We ran DFT-HSE06 on the (H_{i} + Vac_{Ge}) complex in argutite (germanium dioxide) (charge -2, spin 1/2, about Cs symmetry, nucleus: Ge with 6 O at 1.76 to 1.97 Å, 1.91 Å from the atom with the most spin) (remark: the isotropic part lacks core polarization) and found that its ⁷³Ge principal hyperfine coupling constant of smallest magnitude is 9.81 MHz, its ⁷³Ge principal hyperfine coupling constant of intermediate magnitude is 10.1 MHz and its ⁷³Ge principal hyperfine coupling constant (largest in magnitude) is 11.0 MHz.
We ran optB88-vdW//rev-vdW-DF2 on cyclo[CCH2CH(O)CHCHCH]* → cyclo[CCHCH(O)CHCHCH]* + H* on Mo(110) (remark: not checked against measurements) and found that its reaction energy for separately adsorbed reactants and products is -0.23 eV.
We ran HSE06 on r²SCAN geometries on an In atom (bonded to 6 O; 2.75 Å from the defect) at interstitial H (charge -1; as H on metal; nearest metals In at 1.9 Å, In at 2.0 Å, In at 2.8 Å, In at 2.8 Å and In at 3.3 Å) in amorphous form of In2O3 (remark: such values missed their lab check, which had only other elements; a learned potential made the glass; usually not the lowest form at this charge) and found that its nuclear quadrupole interaction constant C_Q(¹¹⁵In) is -256 MHz.
We ran PBE0-D3(BJ)//ωB97X-D3(BJ) on gaseous FeO(OH) (name: hydroxooxoiron) (remark: not checked against measurements; the double hybrid and the other functionals disagree; a ground state's spin is unsure) and found that its adiabatic ionization energy (AIE) is 9.67 eV.
When the band of the bend of SiH bonded to three Si (the higher in wavenumber of 2 such; 2 modes per cell) at the reacting site after the step Si2H6(g) → SiH3* + SiH3* (at two bonded surface atoms (bare Ge and bare Ge)) on otherwise H-terminated Si(110) (in-plane cell area of 1.3 nm²) is calculated with DFT-PBEsol (remark: the product may have lower forms), the intensity-weighted mean harmonic frequency is 607 cm^-1.
We ran RPBE//rev-vdW-DF2 on B2 nickel monoaluminide in Pm-3m and found that its heat of formation is -0.64 eV atom⁻¹. Experiment gives NiAl (Pm-3m) a formation enthalpy of -0.6141 eV/atom (β).
When HBr adsorbed on β-Si3N4(0001) with 6.0 OH and 6.0 NH per nm² (coverage 0.67 per nm², intact) is calculated with ωB97M-V//r²SCAN+rVV10 (remark: not checked against measurements; the surface is metastable, as it has a lower form), the adsorption energy (negative if bound) is -0.24 eV.
We ran a collision-limit estimate on PBE0-D3(BJ) on the gas-phase reaction SiMe3Cl → SiMe2Cl + Me (remark: not checked against measurements) and found that its log10(k∞,max/s⁻¹) at 200 °C is -22.3, its log10(k∞,max/s⁻¹) at 300 °C is -15.1 and its log10(k∞,max/s⁻¹) at 400 °C is -10.1.
When the gas-phase dissociation GeHMe2 → GeHMe + CH3 is calculated with B2GP-PLYP-D3(BJ)//ωB97X-D3(BJ) (remark: not checked against measurements), the 0 K bond dissociation energy is 2.12 eV.
We ran DFT-r2SCAN on substitutional C (C_Al) in the off-centre configuration in Al3Pd2 in P-3m1 (Al 1a site) (remark: not checked against measurements) and found that its relative formation energy of C (most stable site = 0) under extreme Pd-rich conditions, at which a native defect forms at no energy cost is 2.03 eV, its relative formation energy of C (most stable site = 0) under extreme Al-rich conditions, at which a native defect forms at no energy cost is 3.69 eV and its ΔEf relative to the most stable C site (midpoint chemical potentials) is 2.81 eV.
When Ru on Ge's site in alpha-GeSe in Pnma is calculated with r²SCAN+rVV10 (remark: this charge state isn't settled), the Bader charge on Ru for defect charge state q = -2 is 0.04 e.
We ran harmonic transition-state theory on RPBE//rev-vdW-DF2 on cleavage of iodine from surface-bound MoO2I, with MoO2 and I both staying adsorbed, on Mo3Si(110) terminated by silicon (remark: the saddle is mainly another motion than the bond's breaking) and found that its log₁₀ of the forward rate constant kf (s⁻¹) at 200 °C is 8.8, its log₁₀ of the forward rate constant kf (s⁻¹) at 300 °C is 9.6, its log₁₀ of the forward rate constant kf (s⁻¹) at 400 °C is 10.1 and its log10 of the site-normalized backward rate constant in s⁻¹ at unit coverages, 300 °C is 7.3.